{"formula": "cubic Sr₂AlBiO₆", "sg": "Fm3̄m", "case": "fixed Sr₂AlTaO₆ cell", "xc": "GGA-PBE", "remark": "doubtful", "static dielectric constant ε0": 23.4}
{"formula": "ScAlN2", "sg": "P4/mmm", "xc": "GGA-PBE", "remark": "doubtful", "static dielectric constant ε0": 95.9}
{"formula": "LaYS3", "sg": "P3m1", "case": "+2.4% uniaxial strain along [0001]", "xc": "GGA-PBE", "remark": "doubtful", "static dielectric constant ε0": 21.6}
{"formula": "zhangpeishanite (BaFCl)", "case": "under biaxial strain of +2.4% in the (001) plane, other dimensions fixed", "xc": "GGA-PBE", "static dielectric constant ε0": 12.5}
{"formula": "hexagonal Y₂O₃ (yttria)", "sg": "P6/mmm", "xc": "GGA-PBEsol", "static dielectric constant ε0": 11.1, "observed": "Y2O3 (cubic, Ia-3): static permittivity = 15"}
{"formula": "Cs2SiF6", "sg": "Fm-3m", "case": "+2% uniaxial strain along [111], other dimensions held", "xc": "GGA-PBEsol", "static dielectric constant ε0": 6.0}
{"formula": "tetragonal TiO₂ (titanium dioxide)", "sg": "P4₁2₁2", "case": "under 4.5 GPa pressure", "xc": "GGA-PBE", "static dielectric constant ε0": 8.8, "observed": "TiO2 (rutile, P42/mnm) at ambient pressure: static permittivity = 104 (ceramic, at microwave frequency)"}
{"formula": "KLaTi2O6", "sg": "Amm2", "case": "+2% uniaxial strain along [001]", "xc": "GGA-PBE", "static dielectric constant ε0": 107.1}
{"formula": "trigonal PbSbAsO₆", "sg": "P312", "case": "under biaxial strain of +2% in the (0001) plane, other dimensions fixed", "xc": "GGA-PBE", "static dielectric constant ε0": 23.3}
{"formula": "B1 lithium bromide", "xc": "GGA-PBE", "static dielectric constant ε0": 17.5, "observed": "static permittivity = 13.2 (single crystal, 293 K, at 1 kHz)"}
{"formula": "trigonal Sc₂InN₃", "sg": "P3̄m1", "case": "under biaxial strain of +3% in the (0001) plane, other dimensions fixed", "xc": "LDA", "static dielectric constant ε0": 62.9}
{"formula": "rhombohedral YLuSe₂F₂", "sg": "R3̄m", "case": "+1.6% biaxial strain parallel to (0001)", "xc": "GGA-PBE", "static dielectric constant ε0": 19.3}